Simulation summary

| compound | case | functional | remark | total spin population on the Hf atoms [electrons] | total spin population on the O atoms [electrons] |
|---|---|---|---|---|---|
| ferroelectric orthorhombic hafnia | missing Hf atom (v_{Hf}), charge -3, spin 1/2, about C1 symmetry | r2SCAN on HSE06 geometries | this charge is never the stable one; the electron may be partly the host's own | -0.02 | 1.02 |